First-principles data

Compound	Space group	Case	Theory	Result
C8H8N4O2	P21/c	-	HSE06+D3	d$_{max}$ from H to its first coordination shell 1.094 Å
C$_{16}$H$_{6}$Cl$_{2}$N$_{4}$	P2$_{1}$/c	2 GPa	r2SCAN+D3(BJ)	d$_{max}$ from H to its first coordination shell 1.082 Å; volumetric strain -10.34 %
LiH$_{2}$I	P2$_{1}$/m	(001) in-plane biaxial strain of +1.5%	rev-vdW-DF2	d$_{max}$ from H to its first coordination shell 0.766 Å; out-of-plane strain ε$_{⊥}$ for the (001) orientation -2.338 %
C$_{5}$H$_{4}$N$_{2}$Se$_{2}$	P2$_{1}$/m	(010) in-plane biaxial strain of +1%	r2SCAN+D3(BJ)	d$_{max}$ from H to its first coordination shell 1.085 Å; out-of-plane strain ε$_{⊥}$ for the (010) orientation -0.368 %
C$_{12}$H$_{12}$N$_{2}$Te$_{2}$	P$\bar{1}$	+1.2% uniaxial deformation along [001]	r2SCAN+D3(BJ)	d$_{max}$ from H to its first coordination shell 1.094 Å
C$_{4}$H$_{12}$I$_{4}$N$_{2}$	P$\bar{1}$	3 GPa	HSE06+D3	d$_{max}$ from H to its first coordination shell 1.090 Å; volumetric strain -16.13 %
C$_{6}$H$_{3}$Cl$_{3}$	C2/c	4 GPa	HSE06+D3	d$_{max}$ from H to its first coordination shell 1.079 Å; volumetric strain -20.82 %
C$_{4}$H$_{10}$N$_{2}$O$_{4}$	P2$_{1}$2$_{1}$2$_{1}$	-	HSE06+D3	d$_{max}$ from H to its first coordination shell 1.093 Å
C$_{22}$H$_{18}$B$_{2}$	P2$_{1}$/c	2 GPa	HSE06+D3	d$_{max}$ from H to its first coordination shell 1.094 Å; volumetric strain -11.55 %
C2H6Cl5SeTa	Cmc21	-	r2SCAN+D3(BJ)	d$_{max}$ from H to its first coordination shell 1.087 Å
C$_{16}$H$_{8}$F$_{6}$O$_{6}$S$_{2}$	P$\bar{1}$	1.5 GPa	HSE06+D3	d$_{max}$ from H to its first coordination shell 1.080 Å; volumetric strain -8.782 %
C$_{14}$H$_{6}$Mn$_{2}$O$_{6}$	P$\bar{1}$	-	HSE06+D3	d$_{max}$ from H to its first coordination shell 1.079 Å
CH$_{3}$Cl$_{3}$Sn	Pnma	1 GPa	HSE06+D3	d$_{max}$ from H to its first coordination shell 1.086 Å; volumetric strain -12.30 %
C$_{7}$H$_{9}$N	Fdd2	1.5 GPa	HSE06+D3	d$_{max}$ from H to its first coordination shell 1.092 Å; volumetric strain -10.17 %
C8H26Al2N4	P-1	-	HSE06+D3	d$_{max}$ from H to its first coordination shell 1.589 Å
C$_{20}$H$_{16}$Br$_{2}$	P$\bar{1}$	-	HSE06+D3	d$_{max}$ from H to its first coordination shell 1.086 Å
C$_{4}$H$_{6}$N$_{4}$O$_{3}$S$_{2}$	P$\bar{1}$	-	HSE06+D3	d$_{max}$ from H to its first coordination shell 1.094 Å
C$_{14}$H$_{14}$N$_{4}$O$_{4}$	P$\bar{1}$	1 GPa	HSE06+D3	d$_{max}$ from H to its first coordination shell 1.092 Å; volumetric strain -6.114 %
C$_{14}$H$_{10}$N$_{4}$O$_{4}$	P$\bar{1}$	1 GPa	HSE06+D3	d$_{max}$ from H to its first coordination shell 1.081 Å; volumetric strain -7.070 %
C2H8N4O3	P21/c	at 0.5 GPa	r2SCAN+D3(BJ)	d$_{max}$ from H to its first coordination shell 1.031 Å; volumetric strain -2.331 %
C$_{6}$H$_{6}$O$_{4}$	P2$_{1}$	2 GPa	r2SCAN+D3(BJ)	d$_{max}$ from H to its first coordination shell 1.092 Å; volumetric strain -10.13 %
C$_{4}$H$_{5}$BrN$_{2}$O	P$\bar{1}$	2 GPa	r2SCAN+D3(BJ)	d$_{max}$ from H to its first coordination shell 1.091 Å; volumetric strain -11.35 %
C7H3ClN2O2	P-1	-	HSE06+D3	d$_{max}$ from H to its first coordination shell 1.084 Å
C$_{18}$H$_{8}$N$_{4}$O$_{2}$	P2$_{1}$/c	-	r2SCAN+D3(BJ)	d$_{max}$ from H to its first coordination shell 1.083 Å
C$_{12}$H$_{12}$Br$_{2}$Cl$_{2}$CuN$_{2}$	P$\bar{1}$	-	HSE06+D3	d$_{max}$ from H to its first coordination shell 1.093 Å
C3H5AuClN	P21/m	at 0.5 GPa	r2SCAN+D3(BJ)	d$_{max}$ from H to its first coordination shell 1.093 Å; volumetric strain -3.799 %
C$_{4}$H$_{7}$BrINS$_{2}$	Cc	12 GPa	r2SCAN+D3(BJ)	d$_{max}$ from H to its first coordination shell 1.091 Å; volumetric strain -27.48 %
PbH$_{3}$BrClF	Pnma	-	r2SCAN+D3(BJ)	d$_{max}$ from H to its first coordination shell 1.742 Å
gamma-MgH2	Pbcn	+1.6% uniaxial strain along [010]	HSE06	d$_{max}$ from H to its first coordination shell 2.000 Å; average transverse strain -0.350 %
C$_{14}$H$_{4}$S$_{12}$	P$\bar{1}$	(001) in-plane biaxial strain of -2%	r2SCAN+D3(BJ)	d$_{max}$ from H to its first coordination shell 1.083 Å; out-of-plane strain ε$_{⊥}$ for the (001) orientation 1.617 %
C$_{14}$H$_{14}$N$_{4}$O$_{6}$	P$\bar{1}$	1.5 GPa	r2SCAN+D3(BJ)	d$_{max}$ from H to its first coordination shell 1.107 Å; volumetric strain -6.420 %
C18H4Cl4As4S4	P-1	at 0.5 GPa	r2SCAN+D3(BJ)	d$_{max}$ from H to its first coordination shell 1.083 Å; volumetric strain -3.786 %